Si on C's site near the interface of nitrided SiO2 on the polar faces of 4H-SiC, 3.1 Å into the 4H-SiC from interface 2, the C face, (000-1), of 4H-SiC against nitrided SiO2, at a site bonded to 4 Si / HSE (remark: one site in one model; not converged with the cell's size; this method missed its lab check) / effective correlation energy U (charge 0): 2.62 eV